Computed values

[DFT-r2SCAN] (10-10) FeIrGa surface (P-62m, #189), 4.1 Å film: work function = 4.75 eV
[SevenNet-0 (machine-learned potential)] (100) hafnium germanate surface (P4/nbm, #125), 7.6 Å film: surface energy = 0.86 J/m2
[DFT-PBEsol] InGa3N2As2 (Pm), neutral As-on-N antisite (next to 3 Ga and 1 In), 32-atom cell: density of states within about 0.4 eV of the Fermi level = 0.091 states/eV per atom
[DFT-HSE06] AuBi, (110) film, about 10 Å thick, with Pd for the outermost Au: calculated band gap = 0.00 eV